Calculated properties

At the transition-state theory on CCSD(T)//PBE0-D3(BJ) level, the gas-phase reaction Ga(NEtMe)3 + H2O → Ga(NEtMe)2(OH) + HNEtMe (remark: not checked against measurements; the reactants first form a complex; the barrier from the reactants' complex may be much higher) shows a log10(k′/s⁻¹), with k′ the pseudo-first-order rate constant at 100 Pa co-reactant and 200 °C of 4.0, a log10(k′/s⁻¹), with k′ the pseudo-first-order rate constant at 100 Pa co-reactant and 300 °C of 3.6 and a log10(k′/s⁻¹), with k′ the pseudo-first-order rate constant at 100 Pa co-reactant and 400 °C of 3.4.
At the transition-state theory on CCSD(T)//PBE0-D3(BJ) level, the gas-phase reaction TaCl5 + H2 → TaHCl4 + HCl (remark: not checked against measurements) shows a log10(k′/s⁻¹), with k′ the pseudo-first-order rate constant at 100 Pa co-reactant and 200 °C of -9.1, a log10(k′/s⁻¹), with k′ the pseudo-first-order rate constant at 100 Pa co-reactant and 300 °C of -6.8 and a log10(k′/s⁻¹), with k′ the pseudo-first-order rate constant at 100 Pa co-reactant and 400 °C of -5.1.
At the transition-state theory on ωB97M(2)//ωB97M-V level, the gas-phase reaction Al(acac)3 + H2O → Al(OH)(acac)2 + Hacac (acac: acetylacetonato) (remark: not checked against measurements; the barrier from the reactants' complex may be much higher) shows a log10(k′/s⁻¹), with k′ the pseudo-first-order rate constant at 100 Pa co-reactant and 200 °C of -7.4, a log10(k′/s⁻¹), with k′ the pseudo-first-order rate constant at 100 Pa co-reactant and 300 °C of -5.7 and a log10(k′/s⁻¹), with k′ the pseudo-first-order rate constant at 100 Pa co-reactant and 400 °C of -4.5.
According to transition-state theory on PBE0-D3(BJ), the gas-phase reaction RuF3 + NH3 → RuF2(NH2) + HF (remark: not checked against measurements; the saddle lies below the separated products; a ground state's spin is unsure; the reactants first form a complex; the products need a change of spin; the barrier from the reactants' complex may be much higher; at the collision or kT/h limit) has a log10(k′/s⁻¹), with k′ the pseudo-first-order rate constant at 100 Pa co-reactant and 200 °C of 7.0.